First-principles data

AlPt2 in I4/mmm, neutral O interstitial, in the aluminum-rich limit, using a cell of 27 atoms
functional: HSE
remark: doubtful: it includes the strain energy of another functional's geometry
formation energy: 0.65 eV

RhLaPF in P4/nmm, neutral La on the Rh site, supercell size: 32 atoms, reference: pure elements
functional: GGA-PBEsol
remark: doubtful: the cell, or its vacuum, may be too small for this result
formation energy: 3.31 eV

Ni6FeCr in P4/mmm, neutral Fe on the Cr site, supercell size: 32 atoms, reference: pure elements
functional: r²SCAN+rVV10
formation energy: -0.77 eV

InTlSr2I6 in R3, neutral Sr vacancy (site 2 of 2), supercell size: 30 atoms, reference: pure elements
functional: LDA
remark: doubtful: it includes the strain energy of another functional's geometry
formation energy: 5.13 eV

Pt2FeTi in P4/mmm, neutral Fe on the Ti site, supercell size: 32 atoms, reference: pure elements
functional: r²SCAN-L
remark: doubtful: it includes the strain energy of another functional's geometry
formation energy: 1.63 eV

BaZnIn6 in P4/mmm, neutral In vacancy (next to 5 In), 32-atom cell, from the pure elements
functional: PET-OMat-S (machine-learned potential)
formation energy: 0.37 eV

Sb4Se3Te3, neutral Te vacancy (site 1 of 3) in a sheet, 20-atom cell, from the pure elements
functional: LDA
remark: doubtful: it includes the strain energy of another functional's geometry
formation energy: 1.47 eV

CrWNb2C2 in P4mm, neutral Nb on the W site, supercell size: 24 atoms, reference: pure elements
functional: r²SCAN
formation energy: -0.33 eV